crystal, symmetry, case, theory, remark, result
missing oxygen atom in amorphous Ga-Zn oxide with an Ga-to-Zn atomic ratio of 1:2, -, S6 (156-atom structural model), HSE06 + transition-state theory with r2SCAN prefactors, a learned potential made the glass; not checked against measurements, "trap-limited defect diffusivity at 100 °C as log10(D in cm²/s), EF at the CBM, trapping in charge state 0 -26.9; trap-limited defect diffusivity at 200 °C as log10(D in cm²/s), EF at the CBM, trapping in charge state 0 -21.4; trap-limited defect diffusivity at 300 °C as log10(D in cm²/s), EF at the CBM, trapping in charge state 0 -17.8; trap-limited defect diffusivity at 400 °C as log10(D in cm²/s), EF at the CBM, trapping in charge state 0 -15.4"
the reaction AlH2(acac)* → AlH2* + acac* on Ir(111), -, acac: acetylacetonate, RPBE//rev-vdW-DF2, "the path may rise further; the barrier may be far too high, as the path may not begin at the reactant's lowest pose; only an estimate, as no saddle converged", transition-state energy relative to the gas-phase reactant 1.60 eV
reaction of aqueous [SnF(H2O)3]⁺ with F⁻ yielding dissolved [SnF2(H2O)] plus 2 H2O, -, -, DLPNO-CCSD(T)/CBS//B3LYP-D4 plus ωB97M-V/SMD solvation with no outer waters, the same calculation in ωB97M-V/SMD missed its lab check; the method's mean absolute error on like measurements is 9.5 log units, log stability constant (log₁₀ K) at 25 °C 21.8
"Si(111), with one H on each top Si atom", -, "etch step (*Si)GeH2(OH) + H2O(g) → *SiH + GeH2(OH)2(g) (H2O breaking the last Ge-Si back bond), 1.15 nm² cell", rev-vdW-DF2//r2SCAN+rVV10, r2SCAN+rVV10 missed its lab check on barriers; the reference surface relaxed to a lower form, activation energy from the adsorbed state 1.71 eV; TS energy relative to isolated reactants 1.36 eV; backward barrier from the surface-bound products 1.36 eV
single F-for-O substitution in an amorphous oxide with cation composition In:Ga:Zn = 1:3:2, -, "on a threefold-coordinated O site with Ga (1.82, 1.83 Å) and Zn (1.99 Å) neighbors in the pristine host", HSE06 (relaxed in HSE06), "a learned potential made the glass; not checked against measurements; one site in one model; the ion has left its site, so it's more like an interstitial near a neutral vacancy", trap depth Ec − Et (+/-) -0.19 eV
4H-SiC, -, "carbon divacancy, 4H polytype, charge -1, spin 1/2, on the quasi-cubic site of C and the quasi-cubic site of C, about C1 symmetry, nucleus: Si with 3 C at 1.88 to 1.89 Å, with the most spin", HSE06 hybrid DFT, the isotropic part lacks core polarization, ²⁹Si isotropic hf coupling (Axx + Ayy + Azz)/3 -415 MHz; b(²⁹Si) (A∥ = a + 2b) -45.8 MHz
ScAl7N8, Cm, "Sc-site Sb, atomically ordered alloy", DD-RSH-CAM, -, minimum Sb–N interatomic distance in charge state -2 2.11 Å; off-center displacement of Sb (charge state -2) 0.43 Å
tetragonal (P42/nmc) ZrO2 with Ba on 3.12% of the cation sites and compensating vacancies on 1.56% of the O sites, -, "clamped to the polar phase's (001) plane at +1% biaxial strain, in its own lowest orientation, one quasi-random Zr31BaO63 cell", DFT-LDA, "the same calculation in r2SCAN+rVV10 missed its lab check; the tetragonal cell is distorted, and is tetragonal only on average; linear only in small fields", "mean static dielectric constant at fixed strain 46.0; static κ normal to the film at fixed strain, in-plane fourfold axis 48.0; smallest principal static relative permittivity, strain-clamped 21.7; intermediate principal value of the clamped static dielectric tensor 46.1; ε_max^S (static, largest principal value) 70.1"